Simulation summary

When the N$_\text{C}$–F$_\text{C}$ complex in 4H-SiC (lowest-energy configuration for each charge state) is calculated with hybrid DFT (HSE06) (remark: it may have changed its form; a charge isn't stable at this strain; not checked against measurements), the change in defect formation energy at -2% biaxial strain in the (001) plane for charge state -1, with the Fermi level at the VBM is -265 meV.

We ran DFT (PBEsol) on the band of the Si-O stretch of OH bonded to Si (mixed with the bend of OH bonded to Si; motion of the slab's own bonds; 4 modes per cell) at the reacting site before the step O-H* + SiH2I2 → O-SiH2I* + HI on (101) surface of α-cristobalite SiO$_2$ with 4.9 Q³ silanols/nm² (1.6 nm² per periodic cell) and found that its bond length averaged over the stretching bonds is 1.641 Å.

When a-In-Ga-Zn-O (In:Ga:Zn = 1:1:2) containing an H_i defect (simulation cell of 162 atoms, sample ID 4) is calculated with DD-PBE0 + transition-state theory with r2SCAN prefactors (remark: a learned potential made the glass; the activation energy is too high, to judge by measurements), the log10 of the defect diffusion coefficient in cm²/s at 400 °C, with the Fermi level at the CBM and trapping at charge -1 is -12.8.

When the gas-phase ion-pair formation e⁻ + GeCl2(OiPr) → GeCl(OiPr)⁺ + Cl⁻ + e⁻ is calculated with B2GP-PLYP-D3(BJ)//ωB97X-D3(BJ) (remark: not checked against measurements), the thermodynamic energy threshold E$_{thr}$ at 0 K is 7.66 eV.

When gaseous InCl2(NiPr2) (name: dichloro(diisopropylamido)indium) is calculated with PBE0-D3(BJ)//ωB97X-D3(BJ) (remark: not checked against measurements), the vertical ionisation energy (VIE) is 8.02 eV, the adiabatic ionization energy is 7.42 eV, the vertical electron affinity is 0.31 eV, the adiabatic electron affinity (EA_a) is 1.74 eV and the VDE (anion) is 2.60 eV.

We ran RPBE ΔSCF on r2SCAN+rVV10 geometries on a surface W atom (bonded to 10 W, and to O of the adsorbate; 0.1 Å above the adsorbate-free surface's top heavy atom; one of 2 alike) beside intact adsorbed Mo(CO)6 on adsorbate-free W (110) facet (at a coverage of 0.88/nm²) (remark: its lab check passed, but had no case like this; at best metastable, as a reacted form is lower) and found that its W 4f7/2 core-level binding energy relative to E$_F$ (calibrated against one experimental peak) is 31.36 eV and its XPS chemical shift of W 4f7/2 from the substrate component is -0.03 eV.

We ran PBEsol ΔSCF on HSE06 geometries on an N atom (bonded to 4 Ga at 1.94 to 1.95 Å; 5.0 Å from the defect's centre; 4.0 Å into the GaN from the interface at the Ga face (0001) of GaN) at interstitial H (charge -1; 5.2 Å into the GaN from the interface at the Ga face (0001) of GaN) in a stack of SiO$_2$/GaN stack with interfaces on the polar GaN faces (remark: atoms' shifts narrowly missed their lab check; one small model of the interface) and found that its N 1s chemical shift relative to the same atom in the absence of the defect is -0.27 eV, its initial-state N 1s binding energy shift relative to the same atom in the defect-free structure is -0.29 eV and its final-state (screening) contribution to the N 1s binding energy shift relative to the same atom in the defect-free structure is 0.02 eV.

When the reaction CH2CHCHCHO* + O* → CH2CHCHCO* + OH* on Rh(111) is calculated with harmonic transition-state theory on rev-vdW-DF2 (remark: this method missed its lab check on barriers), the log10 of the site-normalized forward rate constant in s⁻¹ at unit coverages, 200 °C is 0.6, the log10 of the site-normalized forward rate constant in s⁻¹ at unit coverages, 300 °C is 2.8, the log10 of the site-normalized forward rate constant in s⁻¹ at unit coverages, 400 °C is 4.3 and the base-10 logarithm of the per-site reverse rate constant in s⁻¹ at 300 °C and unit coverages is 2.2.

When a surface O atom (bonded to 3 Al, and to Mo of the adsorbate; 0.1 Å below the adsorbate-free surface's top heavy atom) beside the adsorbed product of the step MoF6 → MoF5* + F* on bare, unpassivated (0001) surface of the α polymorph of Al$_2$O$_3$ (at a coverage of 0.73/nm²) is calculated with r2SCAN on r2SCAN+rVV10 geometries (remark: the product may have lower forms; less sure, as electrons probably drifted into a level that the hole pulls down), the q$_{Bader}$(O) with the core hole (hole charge included) is -0.92 e.

We ran r2SCAN-D4//ωB97X-D3(BJ) on the gas-phase dissociation HfF4(thf) → HfF3(thf) + F (thf: tetrahydrofuran) (remark: not checked against measurements) and found that its D_0 is 6.98 eV.

When the AbA BaB AcA CbC BcB polytype of 5-layer WSe$_2$ (stacking order: bottom → top, anions: uppercase) is calculated with optB86b-vdW (remark: not checked against measurements), the valence band maximum with respect to the top-surface vacuum level is -5.087 eV and the E$_{CBM}$ w.r.t. the vacuum above the top surface is -4.040 eV.

When a vacancy of Si next to interstitial H in diamond cubic Si (Fd-3m) (charge -1, spin 1, about C3v symmetry, nucleus: Si with 4 Si at 2.36 to 2.37 Å, 2.37 Å from the atom with the most spin, mean of 6 alike) is calculated with hybrid DFT (HSE06) (remark: the ground state is unsure), the atomic spin population (Voronoi partitioning) is 0.046 electrons, the s-orbital spin population in the atom's PAW sphere is 0.003 electrons, the atomic p spin population ρ$_p$ (PAW sphere) is 0.011 electrons and the d-orbital spin population in the atom's PAW sphere is 0.003 electrons.

When interstitial H in amorphous In-Ga-Zn oxide (In:Ga:Zn = 3:1:2) (168-atom sample no. 6, Fermi level at the conduction band minimum, against ½H2) is calculated with HISS (remark: a learned potential made the glass; the activation energy is too high, to judge by measurements; the highest saddle's energy is only estimated; corrected for the glass's own relaxation), the sum of the lowest formation energy and the long-range migration barrier, charge +1 is 0.39 eV.

When a complex of added hydrogen and a trivalent carbon center (back-bonded to three Si) near the interface in SiO$_2$-covered polar-face 4H-SiC (depth 0.9 Å in the 4H-SiC, SiO$_2$ on C-face (000-1), interface 2) is calculated with hybrid DFT (HSE06) (remark: one site in one model; a lower structure may be missing; this method missed its lab check), the binding energy of H relative to a free H atom (positive if bound), charge state 0 before and after binding is 4.46 eV, the energy released on capture of an isolated hydrogen atom from vacuum (E$_F$ − E$_V$ = 0 in 4H-SiC) is 4.46 eV, the binding energy relative to an isolated H atom with the Fermi level at midgap of 4H-SiC (positive = bound) is 4.46 eV and the H binding energy E$_b$ (free-atom reference, positive if bound, E$_F$ at the 4H-SiC CBM) is 3.16 eV.

We ran LAK on r2SCAN geometries on an In atom (bonded to 6 O at 2.15 to 2.23 Å) in a-InGaZnO (In:Ga:Zn = 5:1:3) (melt-quench model no. 1, without defects) (remark: such values missed their lab check, which had only other elements; a learned potential made the glass) and found that its C_Q (e²qQ/h) of ¹¹⁵In is -79 MHz.

We ran ωB97M-V/C-PCM//B3LYP-D4 on the aqueous cleavage of the B-O bond of [B(OH)3-OSiH3]⁻ (a cluster model of borosilicate glass) by water (helped by H3PO4) (explicit solvation by 3 extra waters, 1 molar etchant, dissociative channel) (remark: this method missed its lab check) and found that its Gibbs free energy barrier at 25 °C (largest rise from the reactants or any preceding minimum) is 46.7 kJ/mol and its log10(k$_{Eyring}$/s⁻¹) per bond at 25 °C with 1 mol/L etchant is 4.6.